a shorted capacitor of tetragonal (P4mm) PbTiO3 (001) on SrO-ended SrRuO3(001) and under SrO-ended SrMoO3(001), 17 cation planes thick, ending in TiO2, cubic perovskite SrRuO3 and cubic perovskite SrMoO3 strained to fit the film, abrupt single-domain model / r2SCAN+rVV10 (remark: not checked against measurements) / lower principal strain of the bottom electrode to fit the film (positive if tensile): -1.0 % / higher principal strain of the bottom electrode to fit the film (positive if tensile): -1.0 % / lower principal strain of the top electrode to fit the film (positive if tensile): -2.6 % / higher principal strain of the top electrode to fit the film (positive if tensile): -2.6 %